Simulation summary

Q: What does PBEsol give for Fe₃PdNi₆(100) surface in P2₁/m (12.6 Å thick)?
A: The mean distance to the nearest neighbour is 2.423 Å, the distance between the film's outermost nuclei is 11.47 Å and the shortest distance between two atoms is 2.344 Å.

Task: estimate the HSE06+D3 result for a 2D sheet of HfSnS₄ in Pmc2₁ (2L).
Answer: mean distance to the nearest neighbour 2.534 Å, height between the outermost atoms 9.048 Å and mean spacing of the layers 6.150 Å

Q: What does PBEsol give for a thin (110)-oriented layer of MnRhTe (thickness t ≈ 11 Å (ordered-cell indices), Fe substitution at the outermost Mn sites)?
A: The mean distance to the nearest neighbour is 2.548 Å, the height between the outermost atoms is 8.818 Å and the distance from a replaced site to the nearest atom of the rest of the film is 2.509 Å.

Q: What does r2SCAN give for Ni₃CuSn₃(010) surface in Cm (8.1 Å thick)?
A: The mean distance to the nearest neighbour is 2.467 Å, the distance between the film's outermost nuclei is 6.391 Å and the shortest distance between two atoms is 2.364 Å.

Task: estimate the r2SCAN result for the (101) surface of Mg2Rh3In in P4/mmm (11.9 Å film).
Answer: mean distance to the nearest neighbour 2.646 Å, distance between the film's outermost nuclei 10.62 Å and shortest distance between two atoms 2.590 Å

Q: What does PBEsol give for a thin (100)-oriented layer of MgPt₂In (approximately 8 Å in thickness, {110}-oriented in the parent tetragonal frame, aluminum in place of the outermost indium)?
A: The mean distance to the nearest neighbour is 2.675 Å, the height between the outermost atoms is 6.520 Å and the distance from a replaced site to the nearest atom of the rest of the film is 2.569 Å.

Q: What does r2SCAN give for La₃Ni₂Ge₂(100) surface in Immm (10.6 Å thick)?
A: The mean distance to the nearest neighbour is 2.635 Å, the distance between the film's outermost nuclei is 8.704 Å and the shortest distance between two atoms is 2.271 Å.

Task: estimate the r2SCAN result for CsTlTeSe₂(010) surface in C2/m (8.1 Å thick).
Answer: mean distance to the nearest neighbour 2.968 Å, distance between the film's outermost nuclei 5.559 Å and shortest distance between two atoms 2.621 Å

Task: estimate the PBEsol result for YCo₂Ga₂(100) surface in P4/nmm (4.0 Å thick).
Answer: mean distance to the nearest neighbour 2.358 Å, distance between the film's outermost nuclei 2.963 Å and shortest distance between two atoms 2.207 Å

Q: What does r2SCAN give for the (10-10) surface of Sc3GaO in P63/mmc (21.0 Å film)?
A: The mean distance to the nearest neighbour is 2.361 Å, the distance between the film's outermost nuclei is 19.53 Å and the shortest distance between two atoms is 2.188 Å.

Q: What does r2SCAN give for Au₃AgSn₂(100) surface in Cmcm (12.0 Å thick)?
A: The mean distance to the nearest neighbour is 2.831 Å, the distance between the film's outermost nuclei is 10.25 Å and the shortest distance between two atoms is 2.802 Å.

Q: What does PBEsol give for a thin (0001)-oriented layer of La₂Pt₆Zn (thickness t ≈ 12 Å (ordered-cell indices), Pd substitution at the outermost Pt sites)?
A: The mean distance to the nearest neighbour is 2.616 Å, the height between the outermost atoms is 9.800 Å and the distance from a replaced site to the nearest atom of the rest of the film is 2.500 Å.

Task: estimate the r2SCAN result for Sr₂Ga₃(100) surface in Fdd2 (15.6 Å thick).
Answer: mean distance to the nearest neighbour 2.842 Å, distance between the film's outermost nuclei 15.00 Å and shortest distance between two atoms 2.511 Å

Task: estimate the r²SCAN+D3(BJ) result for a 2D sheet of VSb₃Se₈ in R-3m (2L).
Answer: mean distance to the nearest neighbour 2.623 Å, height between the outermost atoms 9.517 Å and mean spacing of the layers 6.166 Å

Q: What does r2SCAN give for Hf₅NbIn₂(100) surface in I4/mmm (8.7 Å thick)?
A: The mean distance to the nearest neighbour is 2.962 Å, the distance between the film's outermost nuclei is 6.961 Å and the shortest distance between two atoms is 2.836 Å.

Task: estimate the r2SCAN result for ReB2-type RuB₂(11-20) surface (8.7 Å thick).
Answer: mean distance to the nearest neighbour 1.907 Å, distance between the film's outermost nuclei 7.135 Å and shortest distance between two atoms 1.712 Å

Q: What does r2SCAN give for Mo₃Zn₂N(001) surface in P4₁32 (6.7 Å thick)?
A: The mean distance to the nearest neighbour is 2.192 Å, the distance between the film's outermost nuclei is 5.894 Å and the shortest distance between two atoms is 1.953 Å.

Q: What does r2SCAN give for HfRhCuAl(110) surface in F-43m (6.6 Å thick)?
A: The mean distance to the nearest neighbour is 2.607 Å, the distance between the film's outermost nuclei is 4.497 Å and the shortest distance between two atoms is 2.561 Å.

Q: What does r2SCAN give for YCu₃P₂(11-20) surface in P-3m1 (7.9 Å thick)?
A: The mean distance to the nearest neighbour is 2.402 Å, the distance between the film's outermost nuclei is 6.226 Å and the shortest distance between two atoms is 2.286 Å.

Q: What does r2SCAN give for the (110) surface of ZrTi2V2N5 in I4/mmm (6.4 Å film)?
A: The mean distance to the nearest neighbour is 2.039 Å, the distance between the film's outermost nuclei is 4.561 Å and the shortest distance between two atoms is 1.948 Å.

Q: What does r2SCAN give for Mo₂Ni(101) surface in I4/mcm (7.4 Å thick)?
A: The mean distance to the nearest neighbour is 2.427 Å, the distance between the film's outermost nuclei is 5.760 Å and the shortest distance between two atoms is 2.410 Å.

Task: estimate the PBEsol result for ordered Sn₀.₈Ge₀.₂Se(100) surface in I4 (13.9 Å thick).
Answer: mean distance to the nearest neighbour 2.715 Å, distance between the film's outermost nuclei 12.76 Å and shortest distance between two atoms 2.499 Å

Task: estimate the PBEsol result for a thin (010)-oriented layer of PtAg₃ (~8 Å thick ({110} of the parent cubic lattice), outermost Ag replaced by Cu).
Answer: mean distance to the nearest neighbour 2.580 Å, height between the outermost atoms 6.575 Å and distance from a replaced site to the nearest atom of the rest of the film 2.533 Å

Q: What does PBEsol give for the (11-20) surface of ZrNiSi in P63mc (6.0 Å film) (remark: doubtful: the cells may differ in a second way, such as a distortion that only some of them made, so their differences needn't come from the stated change)?
A: The mean distance to the nearest neighbour is 2.416 Å and the shortest distance between two atoms is 2.275 Å.

Task: estimate the r2SCAN result for Sc₄PdNi₂Zn(10-10) surface in R-3m (6.5 Å thick).
Answer: mean distance to the nearest neighbour 2.645 Å, distance between the film's outermost nuclei 5.298 Å and shortest distance between two atoms 2.402 Å

Task: estimate the r2SCAN result for the (110) surface of NbAu in P4/mmm (10.0 Å film).
Answer: mean distance to the nearest neighbour 2.818 Å, distance between the film's outermost nuclei 8.043 Å and shortest distance between two atoms 2.757 Å

Q: What does PBEsol give for a thin (101)-oriented layer of Mg₄GaSn (~11 Å thick ({111} of the parent cubic lattice), outermost Mg replaced by Cd)?
A: The mean distance to the nearest neighbour is 2.759 Å, the height between the outermost atoms is 8.682 Å and the distance from a replaced site to the nearest atom of the rest of the film is 2.664 Å.

Q: What does r2SCAN give for BaAgVTe₃(010) surface in P2₁/m (8.5 Å thick)?
A: The mean distance to the nearest neighbour is 2.791 Å, the distance between the film's outermost nuclei is 7.545 Å and the shortest distance between two atoms is 2.551 Å.

Q: What does r2SCAN give for Zr₅Ni₂(100) surface in C2/c (7.6 Å thick)?
A: The mean distance to the nearest neighbour is 2.498 Å, the distance between the film's outermost nuclei is 6.380 Å and the shortest distance between two atoms is 2.466 Å.

Q: What does r2SCAN give for the (110) surface of SnTe3 in P4/mmm (12.6 Å film)?
A: The mean distance to the nearest neighbour is 3.033 Å, the distance between the film's outermost nuclei is 9.556 Å and the shortest distance between two atoms is 2.944 Å.

Task: estimate the r2SCAN result for La₂AgCu(110) surface in P4/mmm (10.5 Å thick).
Answer: mean distance to the nearest neighbour 2.992 Å, distance between the film's outermost nuclei 8.092 Å and shortest distance between two atoms 2.929 Å

Task: estimate the r2SCAN result for TaPtCuZn(110) surface in F-43m (17.4 Å thick).
Answer: mean distance to the nearest neighbour 2.581 Å, distance between the film's outermost nuclei 16.33 Å and shortest distance between two atoms 2.490 Å